DFT results

compound  space group  method  states at the Fermi level [per eV per atom]
AgMg2Sr  Cmcm, no. 63  r2SCAN  0.52